| Crystal | Case | Method | Remark | Initial-state In 1s binding-energy shift (relative to its element's mean in the defect-free film) [eV] | Initial-state In 1s binding-energy shift (relative to the same atom without the defect) [eV] |
|---|---|---|---|---|---|
| reduced-density amorphous InGaZnO4 (ρ = 5.24 g cm⁻³) | In atom (bonded to 5 O; 3.75 Å from the defect) at an O vacancy (charge 0; the missing O was bonded to 1 Ga and 3 Zn; nearest metals Ga at 1.6 Å, Zn at 1.7 Å, Zn at 2.5 Å, Zn at 2.6 Å and Zn at 3.7 Å) | r2SCAN meta-GGA | not checked against measurements; a learned potential made the glass; with the core hole its sign may differ | 0.06 | 0.04 |